Computed values

NiO2 (Pnnm) by r2SCAN meta-GGA -> formation energy from the elements -0.8 eV atom⁻¹
CuIn4O3(OH)9 (P1) by r2SCAN+rVV10 -> formation energy from the elements -1.3 eV atom⁻¹
La2Mg3Ge3 (P-6m2), ISPIN = 1 by r2SCAN meta-GGA -> formation energy from the elements -0.6 eV atom⁻¹
Ca3ZrO5 (Pnma) by r2SCAN meta-GGA -> formation energy from the elements -3.3 eV atom⁻¹
Fe5GeO8 (F-43m) by r2SCAN meta-GGA -> formation energy from the elements -1.6 eV atom⁻¹
LaIr2Al3 (Cmcm) by r2SCAN meta-GGA -> formation energy from the elements -0.9 eV atom⁻¹
SnAs2O5 (C2/c) by r2SCAN+rVV10 -> formation energy from the elements -1.4 eV atom⁻¹
Ge2TeS6 (C2) by r2SCAN+rVV10 -> formation energy from the elements -0.2 eV atom⁻¹